Calculations on the band of the O-H stretch of weakly hydrogen-bonded OH bonded to Si (one mode per cell) at the reacting site after the step O-HfCl3* + MeNH2 → O-HfCl2(NHMe)* + HCl (earlier: HfCl4 binds at O-H and loses Cl as HCl) on hydroxylated α-cristobalite SiO2(101) (single silanols, 4.9 OH/nm²) (A_cell = 1.6 nm²) with rev-vdW-DF2 (remark: not checked against measurements; the product may have lower forms) yield a per-cell infrared absorption intensity for light polarized normal to the surface of 71 km/mol.